| Crystal | Symmetry | Method | Remark | Result |
|---|---|---|---|---|
| As1 Mn1 Tc2 | Fm-3m, #225 | r2SCAN | - | density 9.99 g/cm³; energy above competing phases 42 meV/atom; cohesive energy 4.84 eV/atom; states at Fermi level 0.48 per eV per atom |
| K2 Mg2 O6 Te1 | P63/mcm, #193 | r²SCAN+rVV10 | - | net moment 0.00 μB/atom |
| Rb2 S2 Te1 | Pmmn, #59 | HSE06 | - | theoretical band gap 1.91 eV |
| Co1 Mn1 Sb1 | R-3m, #166 | r2SCAN | - | density 7.79 g/cm³; energy above competing phases 107 meV/atom; cohesive energy 3.58 eV/atom; states at Fermi level 0.47 per eV per atom |
| As1 Pa1 Te1 | P4/nmm, #129 | r2SCAN | - | energy of formation -1.02 eV/atom |
| O4 Ru1 Ti1 | Pbcn, #60 | r²SCAN+U | - | volume 10.5 Å³/atom |
| Cs6V2Br5F7 | Amm2 | r²SCAN+U | the magnetic order is undecided | largest atomic moment 1.51 μB; magnetisation 0.08 T; lead of parallel spins over the best other order 0.0 meV per magnetic atom |
| Na1 Sc1 Se1 Te1 | P3m1, #156 | r2SCAN | - | volume 26.1 Å³/atom |
| Na3Ni2(SO4)2F3 | Fmm2 | r2SCAN | - | energy of formation -1.95 eV/atom |
| HfTaRh2 | I4/mmm | PBE | - | volume 16.7 Å³/atom |
| CsMnCl3 | Pm-3m | r²SCAN+U+rVV10 | - | largest atomic moment 4.48 μB; magnetisation 0.00 T; lead of parallel spins over the best other order -36 meV per magnetic atom |
| Au2 Ho1 Pb1 Pd4 | I4/mmm, #139 | vdW-DF3-opt2 | 4f moments left out | net moment 0.00 μB/atom |